First-principles data

Formula; Symmetry; Method; Remark; Bulk over shear modulus; Longitudinal sound speed [km/s]; Transverse sound speed [km/s]; Mean sound speed [km/s]; Debye temperature [K]; Minimum lattice thermal conductivity [W/(m K)]
Au₃In₂Sn₂; C2/m; r2SCAN meta-GGA; metallic, and in good metals electrons carry most of the heat; 5.46; 2.66; 1.02; 1.16; 120; 0.32
TiFeAs; P4/nmm; r2SCAN meta-GGA; metallic, and in good metals electrons carry most of the heat; 2.16; 5.91; 3.16; 3.53; 433; 1.2
GaMoO₄F; P4/nmm; r2SCAN meta-GGA; -; 2.14; 6.23; 3.34; 3.73; 472; 1.3
YPt2Al4; Pnma; r2SCAN meta-GGA; metallic, and in good metals electrons carry most of the heat; 2.31; 5.02; 2.63; 2.95; 339; 0.86
Mg4Bi2N; I4/mmm; r2SCAN meta-GGA; metallic, and in good metals electrons carry most of the heat; 2.79; 3.80; 1.87; 2.10; 229; 0.56
Ni₃In₄; C2/m; r2SCAN meta-GGA; metallic, and in good metals electrons carry most of the heat; 2.65; 3.99; 2.00; 2.24; 255; 0.65
Hf2Ni2Cu; Immm; r2SCAN meta-GGA; metallic, and in good metals electrons carry most of the heat; 2.92; 4.52; 2.19; 2.46; 297; 0.81
YMg₃Au₄; P4/mmm; r2SCAN meta-GGA; metallic, and in good metals electrons carry most of the heat; 2.90; 3.58; 1.74; 1.96; 218; 0.55
CoCrSe₄; P2/m; r2SCAN+rVV10; metallic, and in good metals electrons carry most of the heat; 2.60; 3.66; 1.85; 2.07; 231; 0.57
HfIr₃; Pm-3m; r2SCAN meta-GGA; metallic, and in good metals electrons carry most of the heat; 1.79; 5.06; 2.87; 3.19; 382; 0.97
Sc₃GaO; Cmcm; r2SCAN meta-GGA; metallic, and in good metals electrons carry most of the heat; 1.41; 6.89; 4.16; 4.60; 536; 1.3
Na₂Cr₂TiS₆; C2/m; r2SCAN meta-GGA; -; 1.57; 5.55; 3.26; 3.61; 401; 0.93
Ag₅O₂(PO₄)₂; P-1; r2SCAN meta-GGA; -; 2.60; 4.04; 2.03; 2.28; 285; 0.80
AgV2O6; P-1; r2SCAN meta-GGA; -; 2.15; 5.71; 3.06; 3.42; 450; 1.3
La₃In₂Al; P-3m1; r2SCAN meta-GGA; metallic, and in good metals electrons carry most of the heat; 2.08; 3.70; 2.00; 2.23; 214; 0.44
La₂RhZn₃Ga₄; P-4m2; r2SCAN meta-GGA; metallic, and in good metals electrons carry most of the heat; 2.36; 4.32; 2.25; 2.52; 279; 0.68
EuCu; Pm-3m; r2SCAN meta-GGA; metallic, and in good metals electrons carry most of the heat; 2.03; 3.01; 1.64; 1.83; 190; 0.43
TiCu₅Zn₄; P4/mmm; r2SCAN meta-GGA; metallic, and in good metals electrons carry most of the heat; 3.29; 4.84; 2.25; 2.54; 323; 0.95
UPtGe; Pnma; r2SCAN meta-GGA; metallic, and in good metals electrons carry most of the heat; 2.29; 3.69; 1.94; 2.17; 237; 0.57
Mg₂Pd₄Ag₃; C2/m; r2SCAN meta-GGA; metallic, and in good metals electrons carry most of the heat; 3.02; 4.36; 2.09; 2.35; 278; 0.75
SnSiO3; P2/c; r2SCAN meta-GGA; -; 1.32; 4.53; 2.78; 3.07; 372; 0.93
Hf5Fe4Zn; P4/mmm; r2SCAN meta-GGA; metallic, and in good metals electrons carry most of the heat; 1.99; 4.38; 2.40; 2.68; 317; 0.81
ZnMnGa₄S₈; P-4; r2SCAN meta-GGA; -; 1.71; 4.84; 2.77; 3.08; 330; 0.75
Nd₃TaO₇; Cmcm; r2SCAN meta-GGA; -; 1.88; 6.07; 3.39; 3.77; 460; 1.2